First-principles data

- AcNaO$_2$ (I4$_1$/amd, No. 141): r2SCAN shifted to the HSE06 gap with spin–orbit coupling static index of refraction (electronic only) 1.84, electronic dielectric constant 3.37, refractive index n (λ = 589 nm) 1.87, long-wavelength Δn 0.039, double refraction for 589 nm light 0.046, Abbe value 31
- Pt$_2$HfY (P2$_1$/m, No. 11): r²SCAN n(Y 4d) per atom summed over filled states 2.0, occupied Y 4d band centre relative to E$_F$ -2.58 eV, n(Hf 5d) per atom summed over filled states 2.9, occupied Hf 5d band centre relative to E$_F$ -3.34 eV, n(Pt 5d) per atom summed over filled states 8.9, occupied Pt 5d band centre relative to E$_F$ -3.90 eV
- CoFe$_3$As$_8$ (P2/m, No. 10): r²SCAN ρλ figure of merit along the worst transport axis 307 ×10⁻¹⁶ Ω m², transport spin polarization 20 %
- Ag$_3$ScY$_4$ (Pmmm, No. 47): r²SCAN fractional change in magnetic moment per fractional change in volume 5.11, modulus of hydrostatic compression 61.4 GPa